Compound	Space group	Functional	Remark	Formation enthalpy [eV/atom]
MnCd2S3	I-4m2	r²SCAN+rVV10	doubtful: it includes the strain energy of another functional's geometry	-0.94